Simulation summary

## Pt3SSe2Te3 (space group P3m1)
rVV10 results
remark: doubtful
D(E) averaged from about 0.2 eV below to about 0.2 eV above E_F: 0.353 states/eV per atom

## Ru3RhAl4 (space group Pmmm)
GGA-PBEsol results
θ_D^el: 529.9 K

## K2Mg2AsSb (space group P4mm)
r²SCAN results
remark: doubtful
c-axis κ_lat at 300 K: 1.211 W/m·K

## Sc2ZnAl3 (space group R-3m), +1.5% biaxial strain in the (0001) plane, other dimensions held
HSE results
calculated band gap: 0.00 eV

## Hg4LaCd (space group P4/mmm)
HSE results
V/N: 25.3 Å3/atom

## ErPtBi (space group F-43m), under biaxial strain of +2% in the (001) plane, other dimensions fixed
r²SCAN results
highest spin moment of any atom: 2.827 μ_B
strain energy: 12.29 meV atom⁻¹
direction-averaged in-plane stress σ_ip (positive for tension): 3.910 GPa

## Ag3CuCl4 (space group I-42m), under biaxial strain of +1.2% in the (100) plane
DD-r²SCANH results
calculated band gap: 3.10 eV

## Sc3In2Al2N7 (space group R-3m)
GGA-PBEsol results
remark: without LO-TO splitting
highest optical phonon frequency at Γ: 689 cm-1

## Tl2GeClBr3 (space group Immm)
MACE-MPA-0 (machine-learned potential) results
V/N: 34.8 Å3/atom

## HgSb2Te2Cl2 (space group C2/m)
PBEsol+D3 results
remark: doubtful: it includes the strain energy of another functional's geometry
enthalpy of formation: -0.36 eV/atom

## příbramite (copper antimony diselenide)
r²SCAN results
ρ_calc: 5.926 g cm⁻³
mean nearest-neighbour distance: 2.448 angstrom
unit cell dimension a: 6.394 angstrom
lattice constant b: 3.993 angstrom
unit-cell parameter c: 15.07 angstrom
mean first-shell distance at the Se site: 2.446 angstrom

## CaMg2P2 (space group P-3m1)
r²SCAN results
remark: without LO-TO splitting
highest optical phonon frequency at Γ: 330 cm-1

## RaMgSbH (space group P3m1)
GGA-PBEsol results
enthalpy of formation: -0.70 eV/atom

## Cu2GaBSe4 (space group I-4)
PBEsol+D3(BJ) results
m_e*: 0.11 m_0

## LaCo2SnSi (space group I4mm), lattice parameters set to LaCo2SiGe values
GGA-PBEsol results
remark: without LO-TO splitting
highest optical phonon frequency at Γ: 436 cm-1

## Li2GaAlSe2S2 (space group C2), lattice parameters set to Li2InAlSe2S2 values
r²SCAN0 results
calculated direct band gap: 3.911 eV

## In2AlAsSb2 (space group I-4m2)
HSE results
calculated band gap: 0.73 eV

## HfTiMoAu (space group P4mm)
GGA-PBEsol results
enthalpy of formation: -0.37 eV/atom

## aluminum monoxycarbide (space group R-3m), under biaxial strain of +3% in the (11-20) plane
HSE results
remark: without LO-TO splitting
highest optical phonon frequency at Γ: 747 cm-1

## Ni2CuIn (space group Fm-3m)
SevenNet-0 (machine-learned potential) results
enthalpy of formation: -0.07 eV/atom

## RuSn (space group Pm-3m)
PET-OMAD-S (machine-learned potential) results
ν_VRH: 0.317
polycrystalline longitudinal elastic wave velocity v_l: 4.925 km s⁻¹
v_t (polycrystal): 2.548 km s⁻¹
θ_D^el: 335.1 K

## Ni4Zn3Al (space group I4/mmm)
HSE results
V/N: 11.8 Å3/atom

## Sb2BiPTe2Se4 (space group Cm)
r²SCAN+D3(BJ) results
calculated band gap: 0.49 eV

## HfMnAu4 (space group P4/mmm)
rSCAN results
remark: doubtful: it includes the strain energy of another functional's geometry
enthalpy of formation: -0.45 eV/atom